DFT results

Formula & Space group & System & Method & Remark & Result \\
\hline
additional H atom in a-Ru$_{80}$P$_{20}$ & - & in one cell, at the most stable site, with nearby atoms Ru 1.87, Ru 1.89, Ru 1.97, Ru 2.04, Ru 2.05 Å away, without zero-point energy & r²SCAN & this method missed its lab check on diffusion barriers; a learned potential made the glass & energy of solution per solute atom at the most favorable site with respect to gas-phase H$_{2}$ 0.07 eV \\
clean (111) surface of copper & - & Al atom (bonded to 3 H and N, and to 3 Cu of the surface) of intact adsorbed AlH3(NMe3), coverage 1.14 per nm² & RPBE ΔSCF on r2SCAN+rVV10 geometries & its lab check passed, but had no case like this; its calibration, in a metal, may not carry over; at best metastable, as a reacted form is lower & binding energy of the Al 2p3/2 photoemission line (zero at the Fermi level, calibrated using one measured line) 73.33 eV \\
aqueous cleavage of the Si-O bond of Si(OH)3-OAl(OH)3⁻ (a cluster model of a silicate of Al) by HF with H3O⁺ & - & 3 further explicit waters, etchant at 1 mol/L, its parts already together, associative path & LC-ωPBE-D3(BJ)/SMD//B3LYP-D4 & this method missed its lab check; the metal has fewer neighbors than in many solids, so may react far more easily than its film; the metal may hold too few waters; forms with a further bridge, which can be much lower, were left out & largest free energy barrier at 25 °C measured from the reactants or any preceding minimum 46.5 kJ mol⁻¹; log10(k$_{Eyring}$/s⁻¹) per bond at 25 °C with 1 mol/L pre-associated etchant 4.6 \\
H at the coincidence interface of Cu(111) with N-terminated wurtzite AlN(000-1) & - & substituting on the most open Cu site, one solute atom per 0.72 nm², matched at 13:9 surface cells, rotated by 13.9°, AlN strained by -2.2% and -2.2% & r²SCAN & not checked against measurements; an idealized interface, with no sites tried inside the AlN; the cell's two interfaces act on each other across the thin layer & segregation energy relative to an interstitial site in bulk Cu (negative = favorable segregation) -1.05 eV \\
GaN(10-10), with one NH2 on each top Ga and one H on each top N & - & band of the antisymmetric N-H stretch of hydrogen-bonded NH2 bonded to Ga (one mode per cell) at the reacting site after the step N-H* + SiMe3(NMe2) → N-SiMe3* + HNMe2, 1.0 nm² cell & PBEsol & not checked against measurements; another conformer than in r2SCAN+rVV10; the product may have lower forms & infrared intensity I$_{⊥}$ (per cell, field perpendicular to the surface plane) 10 km/mol \\
4H-SiC & P63mc & vacancy of Si next to interstitial F, on the hexagonal site of Si, net spin 0 μB at charge +1 and 1 μB at charge 0 & HSE06 & the same atoms are lower as another defect; the spin is unsure; the carrier changes its orbital on the way; from an extrapolated curve; such barriers missed their lab check, and real ones can be far lower & hole capture barrier E$_{b}$ (classical, CCD, initial charge state q = 0) 0.00 eV \\
a-InZnO (In:Zn = 2:1) & - & In atom (with a share of the trapped electrons; neighbours O at 2.11, 2.22, 2.35 and 2.47 Å; nearest metal In at 2.85 Å; 1.99 Å from the defect) at an O vacancy holding one H (charge -1; as H on metal; the missing O was bonded to 3 In; nearest metals In at 1.9 Å, In at 2.0 Å, In at 2.7 Å, Zn at 3.0 Å and Zn at 3.1 Å) & HSE06 ΔSCF on r2SCAN geometries & not checked against measurements; a learned potential made the glass; it may ionize in a larger cell; metals trap two of the electrons, and in HSE06 such forms are almost never as stable as charge +1; without the cell's charged background, about 0.2 eV higher per unit of positive charge & In 3d core-level binding energy shift relative to the In average in the defect-free film -0.09 eV \\
WSi$_{2}$ & I4/mmm & P interstitial migration, on the way P takes a site of Si and pushes that atom out, in the fastest direction, along [001] & PBEsol + harmonic transition-state theory on rescaled r2SCAN geometries and vibrations & not checked against measurements; most of the impurity would be trapped at vacancies, so a measured diffusivity would be lower; reaching this path from the most stable site may cost more & log10 of the diffusion coefficient in m²/s at 100 °C -20.6; log10 of the diffusion coefficient in m²/s at 400 °C -14.1; log10 of the diffusion coefficient in m²/s at 800 °C -11.1; effective activation energy of diffusivity, −k$_{B}$ d(ln D)/d(1/T), at 400 °C 1.08 eV; log10 of the diffusion pre-exponential factor D$_{0}$ (m²/s) at 400 °C -6.0 \\
a-InZnO (In:Zn = 1:2) & - & In atom (with a share of the trapped electrons; neighbours O at 2.13, 2.18, 2.26 and 2.29 Å; nearest metal In at 3.02 Å; 2.2 Å from the defect) at an O vacancy holding one H (charge -1; as H on metal; the missing O was bonded to 3 In and 1 Zn; nearest metals In at 2.2 Å, In at 2.2 Å, Zn at 2.3 Å, In at 2.3 Å and In at 3.1 Å) & r²SCAN & a learned potential made the glass; it may ionize in a larger cell; metals trap two of the electrons, and in HSE06 such forms are almost never as stable as charge +1 & s-electron gain inside the atomic sphere vs. the same atom with no defect 0.14 \\
HNMe2 adsorbed on bare Ge(111), with adatoms and rest atoms (2×2) & - & coverage 0.60 per nm², intact & r2SCAN+rVV10 & this method missed its lab check & E$_{ad}$ (negative values indicate attraction to the surface) -0.80 eV \\
theta-Al$_{2}$O$_{3}$ & - & missing O atom (VO), on the O site with 3 Al neighbours at a mean 1.79 Å, net spin 1 μB at charge +1 and 0 μB at charge 0, in a metastable form at charge +1 & r2SCAN + one-dimensional multiphonon theory with HSE06 coupling & one charge is never the lowest (negative U); other routes probably dominate; such values missed their lab check badly, and real capture can be far faster & electron capture cross section by direct multiphonon emission at room temperature for the defect in charge state +1 4e-19 cm² \\
wurtzite AlN & P63mc & Mg on Al's site next to Si on Al's site, charge +1, spin 1/2, about C1 symmetry, nucleus: N with 3 Al at 1.90 to 1.91 Å and 1 Mg at 2.24 Å, with the most spin & r2SCAN on HSE06 geometries & - & C$_{Q}$(¹⁴N) 4.16 MHz; net unpaired spin inside the atomic Voronoi polyhedron 0.540 electrons \\
2H-WSe$_{2}$ & - & O-vacancy pair (OSe–VW), 2H polytype, at the measured lattice, charge -1, Cs symmetry, local vibrational mode: the highest of 4 & r²SCAN & the ground state's spin is unsure & harmonic vibrational frequency 607 1/cm; harmonic wavenumber after ¹⁶O → ¹⁸O isotopic substitution of the defect's oxygen 574 1/cm \\
substitutional F on the O site in amorphous In-Ga-O (In:Ga = 1:2) & - & - & HSE06 & a learned potential made the glass; not checked against measurements & standard deviation over sites of the Fermi level, counted upwards from the conduction band minimum, at which the ion takes two electrons and parts into a neutral O vacancy and a distant ion (charge +1) 0.27 eV \\
gas-phase dissociative electron attachment e⁻ + Zr(NMe2)3(O2CH) → Zr(NMe2)2(O2CH) + NMe2⁻ & - & - & ωB97M-V//ωB97X-D3(BJ) & not checked against measurements & thermochemical reaction threshold ΔE(0 K) 3.31 eV \\
amorphous mixed oxide of indium, gallium and zinc in the atomic proportions 1:2:1 & - & O atom (bonded to 3 In; 2.99 Å from the defect) at interstitial H (charge +1; as a hydroxyl; nearest metals Ga at 2.4 Å, Ga at 2.5 Å, Zn at 2.9 Å, In at 3.1 Å and Ga at 3.2 Å) & HSE06 on r2SCAN geometries & such values missed their lab check; a learned potential made the glass; the sign means little, as η is near 1 & NQCC C_Q for ¹⁷O -4.50 MHz \\